With r2SCAN on HSE06 geometries, we obtain for a vacant N site (Va_N) in wurtzite aluminum nitride (charge 0, spin 1/2, about Cs symmetry, nucleus: N with 4 Al at 1.88 to 1.90 Å, 3.59 Å from the atom with the most spin, mean of 2 alike) a quadrupole coupling eQVzz/h of ¹⁴N of 0.20 MHz and a net spin on the atom (in its Voronoi cell) of 0.024 electrons.
Calculations on Gd replacing Si (Gd_Si) in sinoite (disilicon dinitride oxide) with DD-RSH-CAM (remark: this method missed its lab check on levels) yield a zero phonon line (electron capture at charge 0) of 5.93 eV, a relaxation energy (electron capture at charge 0) of 1.49 eV, a mean phonon energy (electron capture at charge 0) of 82 meV, a classical barrier to nonradiative capture (electron capture at charge 0) of 3.31 eV, an emission peak if radiative (electron capture at charge 0) of 4.44 eV and an emission width at 300 K (electron capture at charge 0) of 0.86 eV.
Calculations on one fluorine atom introduced into the amorphous TiSi structure (single-cell value, site of lowest energy, neighbors Ti (2.05 Å), Ti (2.15 Å), Ti (2.16 Å), Ti (2.24 Å)) with DFT (r2SCAN) (remark: a learned potential made the glass) yield a vibrational frequency of F in the fixed host (lowest of three modes) of 274 cm⁻¹, a vibrational frequency of F in the fixed host (middle of three modes) of 326 cm⁻¹ and a vibrational frequency of F in the fixed host (highest of three modes) of 375 cm⁻¹.
With r2SCAN+rVV10, we obtain for the reaction 1/2 Cl2(g) → Cl(surface) on initially bare Ni(111), after adsorbing 1.6 Cl per nm² (0.62 nm² cell) (remark: this method missed its lab check) a mean reaction energy (from zero up to this coverage) of -2.56 eV.
Calculations on Si migration by the vacancy mechanism in W [Im-3m] (on W's site, paired with a vacancy of W) with RPBE on r2SCAN geometries (remark: the same calculation in r2SCAN missed its lab check on differences between solutes) yield an activation energy of diffusion with equilibrium vacancies of 4.69 eV and an activation energy of diffusion at a fixed vacancy concentration of 1.45 eV.
Calculations on dissociative electron attachment to gas-phase MnO3 yielding MnO2⁻ + O with CCSD(T)//ωB97X-D3(BJ) (remark: not checked against measurements; some of this molecule's thresholds have a large triples correction; spin-contaminated) yield a thermochemical threshold energy at 0 K of 1.87 eV.
Calculations on the ligand transfer F* + BCl3 → Cl* + BFCl2, which hands Cl to a top Si atom (originally bonded to 3 N and 1 F) on β-Si3N4(0001) with 6.0 F and 6.0 NH per nm² (1.50 nm² cell) with ωB97M-V//r2SCAN+rVV10 (remark: r2SCAN+rVV10 missed its lab check on barriers) yield an activation barrier (from the adsorbed state) of 1.55 eV, a transition-state energy (relative to the separated reactants) of 1.14 eV, a reverse barrier (from the adsorbed products) of 1.45 eV and an overall barrier (largest rise from any state to a later one, desorption included) of 1.55 eV.
With r2SCAN-D4//ωB97X-D3(BJ), we obtain for the gas-phase dissociative electron attachment e⁻ + AlCl2(NEt2) → AlCl2⁻ + NEt2 (remark: not checked against measurements) a thermochemical threshold energy at 0 K of 1.55 eV.
With r2SCAN ΔSCF on HSE06 geometries, we obtain for an O atom (bonded to 2 Si at 1.61 to 1.62 Å with an angle of 150°; 2.3 Å from the defect's centre; 6.5 Å into the amorphous SiO2 from the interface) at an O vacancy (charge +1; spin moment 1 μB; 5.9 Å into the amorphous SiO2 from the interface) in a stack of amorphous Al2O3 on amorphous SiO2 (remark: atoms' shifts narrowly missed their lab check; one small model of the interface; the mean of any spin-split line; includes this model's interface dipole) a core-level O 1s binding-energy shift (relative to the mean line inside the amorphous Al2O3 without the defect) of 1.41 eV.
Calculations on randomly placed Zr atoms on Al sites in tetragonal zirconium trialuminide [No. 139] (Al3Zr-type structure, defects on 8% of Al positions, 5.8 per 100 lattice sites overall, static atoms, direction-averaged) with r2SCAN + Kubo-Greenwood on PBEsol geometries (remark: not checked against measurements) yield a residual resistivity of 147 μΩ cm and a residual resistivity per defect concentration of 25 μΩ cm per % of sites.
With transition-state theory on optB88-vdW//r2SCAN+rVV10, we obtain for the reaction CCTBA → Co2(CO)5(C6H10)* + CO* (CCTBA = dicobalt hexacarbonyl tert-butylacetylene) on Ru(0001) (clean surface) (supercell area 1.01 nm², p_gas = 10 Pa) (remark: r2SCAN+rVV10 missed its lab check on sticking probabilities; a lower path may exist; the adsorbed molecule has a nearly broken bond; with estimated vibrations) a log10 of the rate constant of the reaction from the adsorbed state in s⁻¹ (250 °C) of 10.4.
With PBEsol + Boltzmann transport with a constant mean free path, we obtain for hexagonal Zr5CuSb3 [No. 193] (r2SCAN lattice parameters and atomic positions) (remark: the same calculation in r2SCAN missed its lab check; so anisotropic that a polycrystal's value can lie far from the mean) an ordinary weak-field Hall coefficient at 295 K (negative if electron-like) (field along a) of 4.18 ×10⁻¹⁰ m³/C, an ordinary weak-field Hall coefficient at 295 K (negative if electron-like) (field along c) of -22.4 ×10⁻¹⁰ m³/C and an ordinary weak-field Hall coefficient at 295 K (negative if electron-like) (averaged over directions) of -4.67 ×10⁻¹⁰ m³/C.